The reaction SiMe3(NHSiMe3) → Si2C5H16N* + CH3* (SiMe3(NHSiMe3) = hexamethyldisilazane) on clean Ru(0001) (1.01 nm² cell) was studied in r2SCAN+rVV10, where its Bader net atomic charge of the reacting Si at the saddle point equals 2.84 e and its Bader net atomic charge of the reacting C at the saddle point equals -0.79 e.
The reaction OH* + AcOH → OAc* + H2O (AcOH = acetic acid) on β-Si3N4(0001) with 6.0 OH and 6.0 NH per nm² (1.50 nm² cell) was studied in r2SCAN+rVV10 (remark: the slab has a lower form), where its Bader net atomic charge of the reacting Si at the saddle point equals 3.23 e and its Bader net atomic charge of the reacting H at the saddle point equals 0.64 e.
The reaction O-SiH(NMe2)2* + OH → O-Si(NMe2)2(OH)* + H (ligand's substitution by a radical; following O-H* + SiH(NMe2)3 → O-SiH(NMe2)2* + HNMe2; the grafted Si is bonded to one O of the surface) on α-cristobalite SiO$_2$(101) with 4.9 single Si-OH groups per nm² (1.63 nm² cell) was studied in r2SCAN+rVV10, where its Bader net atomic charge on the reacting Si atom, transition state equals 3.24 e, its Bader net atomic charge on the reacting H atom, transition state equals -0.21 e and its Bader net atomic charge on the reacting O atom, transition state equals -1.42 e.
Within r2SCAN+rVV10, the reaction Si-H* + MoOCl4 → Si-MoOCl3* + HCl on 4H-SiC(0001):H (one Si–H bond per topmost Si) (0.98 nm² cell) (remark: on the hexagonally stacked one of this polytype's two terraces) is found to have a Bader net atomic charge of the reacting Si at the saddle point of 2.19 e, a Bader net atomic charge of the reacting H at the saddle point of 0.07 e, a Bader net atomic charge of the reacting Mo at the saddle point of 2.21 e and a Bader net atomic charge of the reacting Cl at the saddle point of -0.47 e.
The reaction O-[C4H12NSi]* + MoO2Cl2 → O-MoOCl2(O[C4H12NSi])* at a full inhibitor layer of bis(dimethylamino)dimethylsilane (bound by SiMe2(NMe2)2 + H* → SiC4H12N* + C2H7N; 3.1 per nm²) on amorphous Ta$_2$O$_5$ with 4.7×10¹⁴ OH/cm² (1.27 nm² cell) was studied in r2SCAN+rVV10 (remark: one patch of a glass that a learned potential made; the slab has a lower form), where its Bader net atomic charge of the reacting Si at the saddle point equals 3.08 e and its Bader net atomic charge of the reacting Mo at the saddle point equals 2.54 e.
The reaction SiH3(NiPr2) → SiH3* + NiPr2* (SiH3(NiPr2) = (diisopropylamino)silane) at a full inhibitor layer of butanethiol (bound by BuSH → C4H9* + S* + ½ H2; 2.7 per nm²) on clean W(110) (1.48 nm² cell) was studied in r2SCAN+rVV10 (remark: an unconfirmed saddle; the inhibitors move aside, over an unknown barrier), where its Bader net atomic charge of the reacting Si at the saddle point equals 1.42 e and its Bader net atomic charge of the reacting N at the saddle point equals -1.12 e.
Within r2SCAN+rVV10, the reaction O-[C3H9Si]* + MoO2Cl2 → O-MoOCl2(O[C3H9Si])* at a full inhibitor layer of (diethylamino)trimethylsilane (bound by SiMe3(NEt2) + H* → SiC3H9* + C4H11N; 2.7 per nm²) on amorphous Al2O3 with 7.2 OH per nm² (1.11 nm² cell) (remark: one patch of a glass that a learned potential made; the slab has a lower form) is found to have a Bader net atomic charge of the reacting Si at the saddle point of 3.02 e and a Bader net atomic charge of the reacting Mo at the saddle point of 2.56 e.
Within r2SCAN+rVV10, the reaction O-H* + SiMe3(NMe2) → O-SiMe3* + HNMe2 (first ligand exchange) on hydroxylated rutile SnO$_2$(110) with 4.7 on-top OH and 4.7 bridging OH per square nanometre (1.29 nm² cell) (remark: sensitive to the slab's thickness; the saddle covers only a later part of the step) is found to have a Bader net atomic charge on the reacting Si atom, transition state of 2.96 e and a Bader net atomic charge on the reacting N atom, transition state of -1.25 e.
The reaction MoF6 → MoF5* + F* (opening one of the surface's Si-N bonds) on NH$_2$/OH/NH-terminated amorphous Si$_2$N$_2$O (1.7, 3.4 and 3.4 groups/nm², respectively) (1.18 nm² cell) was studied in r2SCAN+rVV10 (remark: one patch of a glass that a learned potential made; the slab has a lower form), where its Bader net atomic charge of the reacting Si at the saddle point equals 3.31 e, its Bader net atomic charge of the reacting N at the saddle point equals -1.70 e, its Bader net atomic charge of the reacting Mo at the saddle point equals 3.07 e and its Bader net atomic charge of the reacting F at the saddle point equals -0.81 e.
Within r2SCAN+rVV10, the reaction SiH4 → SiH3* + H* (dissociative adsorption) on bare TiN(100) facet (1.16 nm² cell) (remark: its electronic state is in doubt) is found to have a Bader net atomic charge on the reacting Si atom, transition state of 1.65 e and a Bader net atomic charge on the reacting H atom, transition state of -0.48 e.